DFT results

tetragonal HfNbTa [P4/nmm, no. 129] | r2SCAN | volume: 19 Å³ per atom
monoclinic Cl6HgPt [C2/m, no. 12] | rVV10 | volume: 25 Å³ per atom
Ru4SiGe [Pmn21] | PBEsol | volume: 13 Å³ per atom
orthorhombic Hf2O5Zn [Cmcm, no. 63] | MACE-MPA-0 (machine-learned potential) | volume: 14 Å³ per atom